DFT results

Compound; Space group; Method; Result
Ba2GeSi3; Fmmm, orthorhombic; r2SCAN; "barium 5p occupation number per atom 6.0; normalized first moment of the occupied Ba 5p projected density of states about EF -13.69 eV; germanium 4s occupation number per atom 1.5; normalized first moment of the occupied Ge 4s projected density of states about EF -8.67 eV; germanium 4p occupation number per atom 3.2; normalized first moment of the occupied Ge 4p projected density of states about EF -3.10 eV"
Tl2SrUS4; P2/m, monoclinic; r2SCAN+rVV10; "thallium 6s occupation number per atom 1.9; DOS-weighted average of E − E_VBM over occupied Tl 6s states -4.99 eV; thallium 6p occupation number per atom 0.9; uranium 6d occupation number per atom 2.3; uranium 5f occupation number per atom 2.9; DOS-weighted average of E − E_VBM over occupied U 5f states -0.94 eV"
Ba2Pd3Si5; Ibam, orthorhombic; r2SCAN; "barium 5p occupation number per atom 5.9; normalized first moment of the occupied Ba 5p projected density of states about EF -13.09 eV; palladium 4d occupation number per atom 9.3; normalized first moment of the occupied Pd 4d projected density of states about EF -3.64 eV; silicon 3p occupation number per atom 3.0; normalized first moment of the occupied Si 3p projected density of states about EF -3.26 eV"
Li2Tl; Cmcm, orthorhombic; r2SCAN; "thallium 6s occupation number per atom 1.5; normalized first moment of the occupied Tl 6s projected density of states about EF -6.60 eV; thallium 6p occupation number per atom 2.7; normalized first moment of the occupied Tl 6p projected density of states about EF -1.66 eV"
Ag2Au4Sn3; C2/m; r2SCAN; "silver 4d occupation number per atom 9.8; normalized first moment of the occupied Ag 4d projected density of states about EF -4.67 eV; gold 5d occupation number per atom 9.7; normalized first moment of the occupied Au 5d projected density of states about EF -4.71 eV; tin 5s occupation number per atom 1.7; normalized first moment of the occupied Sn 5s projected density of states about EF -7.18 eV"
C14H9BrN2O2; P21; r2SCAN+rVV10; "carbon 2p occupation number per atom 2.7; DOS-weighted average of E − E_VBM over occupied C 2p states -4.88 eV; hydrogen 1s occupation number per atom 0.7; DOS-weighted average of E − E_VBM over occupied H 1s states -5.87 eV; oxygen 2p occupation number per atom 4.4; DOS-weighted average of E − E_VBM over occupied O 2p states -5.37 eV"
Sr6Bi3O; Cmc21, orthorhombic; r2SCAN+rVV10; "bismuth 6s occupation number per atom 1.8; normalized first moment of the occupied Bi 6s projected density of states about EF -11.01 eV; bismuth 6p occupation number per atom 4.9; normalized first moment of the occupied Bi 6p projected density of states about EF -2.43 eV; oxygen 2p occupation number per atom 5.4; normalized first moment of the occupied O 2p projected density of states about EF -4.54 eV"
HfNbRu2; P4/mmm; r2SCAN; "hafnium 5d occupation number per atom 2.9; normalized first moment of the occupied Hf 5d projected density of states about EF -3.51 eV; niobium 4d occupation number per atom 4.0; normalized first moment of the occupied Nb 4d projected density of states about EF -3.44 eV; ruthenium 4d occupation number per atom 7.3; normalized first moment of the occupied Ru 4d projected density of states about EF -3.41 eV"
Zr2AlGe3; Amm2, orthorhombic; r2SCAN; "germanium 4p occupation number per atom 2.8; normalized first moment of the occupied Ge 4p projected density of states about EF -3.21 eV"
HfRhIrSn; F-43m, cubic; r2SCAN; "tin 5s occupation number per atom 1.3; normalized first moment of the occupied Sn 5s projected density of states about EF -9.34 eV; tin 5p occupation number per atom 2.8; normalized first moment of the occupied Sn 5p projected density of states about EF -4.83 eV"
Mg8Ag6In; R-3; r2SCAN; "silver 4d occupation number per atom 9.9; normalized first moment of the occupied Ag 4d projected density of states about EF -5.38 eV; indium 5s occupation number per atom 1.6; normalized first moment of the occupied In 5s projected density of states about EF -5.64 eV; indium 5p occupation number per atom 3.1; normalized first moment of the occupied In 5p projected density of states about EF -2.69 eV"
La3CoAl2O9; P-3m1, trigonal; r2SCAN+U; "aluminum 3p occupation number per atom 0.6; DOS-weighted average of E − E_VBM over occupied Al 3p states -4.19 eV; oxygen 2p occupation number per atom 5.0; DOS-weighted average of E − E_VBM over occupied O 2p states -2.38 eV"
Y3Mn2N6; I4/mmm, tetragonal; r2SCAN; "yttrium 4d occupation number per atom 1.4; normalized first moment of the occupied Y 4d projected density of states about EF -3.19 eV; manganese 3d occupation number per atom 5.1; normalized first moment of the occupied Mn 3d projected density of states about EF -3.59 eV; nitrogen 2p occupation number per atom 4.1; normalized first moment of the occupied N 2p projected density of states about EF -3.27 eV"
CrSbSe3; P21/m, monoclinic; r2SCAN+rVV10; "chromium 3d occupation number per atom 4.7; DOS-weighted average of E − E_VBM over occupied Cr 3d states -2.79 eV; antimony 5s occupation number per atom 1.9; DOS-weighted average of E − E_VBM over occupied Sb 5s states -9.22 eV; antimony 5p occupation number per atom 2.5; selenium 4p occupation number per atom 4.5"
C16H15AgN4O3S; P-1, triclinic; r2SCAN+rVV10; "silver 4d occupation number per atom 9.8; DOS-weighted average of E − E_VBM over occupied Ag 4d states -1.67 eV; carbon 2p occupation number per atom 2.9; DOS-weighted average of E − E_VBM over occupied C 2p states -5.32 eV; oxygen 2p occupation number per atom 4.9; DOS-weighted average of E − E_VBM over occupied O 2p states -3.30 eV"
Co4Zn9; I-43m; r2SCAN; "cobalt 3d occupation number per atom 8.0; normalized first moment of the occupied Co 3d projected density of states about EF -2.39 eV; zinc 3d occupation number per atom 10; normalized first moment of the occupied Zn 3d projected density of states about EF -7.59 eV"